DFT results

Task: estimate the r²SCAN result for yttrium aluminum antimonide (Y10Al3Sb3) [P-62m].
Answer: 4d-projected local density of states at the Fermi level per eV per yttrium atom 0.71, 3p-projected local density of states at the Fermi level per eV per aluminum atom 0.28, 5s-projected local density of states at the Fermi level per eV per antimony atom 0.007 and 5p-projected local density of states at the Fermi level per eV per antimony atom 0.056

Q: What does r²SCAN give for manganese antimonide [Pmma]?
A: The 3d-projected local density of states at the Fermi level per eV per manganese atom is 0.51, the 5s-projected local density of states at the Fermi level per eV per antimony atom is 0.026 and the 5p-projected local density of states at the Fermi level per eV per antimony atom is 0.29.

Task: estimate the r2SCAN+rVV10 result for barium palladium gold antimonide (BaPdAuSb2) [P21/m].
Answer: 5d-projected local density of states at the Fermi level per eV per barium atom 0.26, 4d-projected local density of states at the Fermi level per eV per palladium atom 0.24, 5d-projected local density of states at the Fermi level per eV per gold atom 0.12, 5s-projected local density of states at the Fermi level per eV per antimony atom 0.029 and 5p-projected local density of states at the Fermi level per eV per antimony atom 0.45

Q: What does r2SCAN+rVV10 give for intermetallic Ba3Pt4Bi4 [P-1]?
A: The 5d-projected local density of states at the Fermi level per eV per barium atom is 0.38, the 5d-projected local density of states at the Fermi level per eV per platinum atom is 0.38, the 6s-projected local density of states at the Fermi level per eV per bismuth atom is 0.045 and the 6p-projected local density of states at the Fermi level per eV per bismuth atom is 0.57.